Simulation summary

According to LAK on r²SCAN geometries, bulk BAs (F-43m) in which 1.56% of the arsenic sites are occupied by selenium (impurity density 5.7×10²⁰ cm⁻³) (periodic dopants in the neutral charge state, lattice vectors of the r2SCAN-relaxed undoped host, spin-orbit effects omitted) (remark: not checked against measurements) has an EF − EC (undoped host with the same number of electrons in jellium) of 0.192 eV.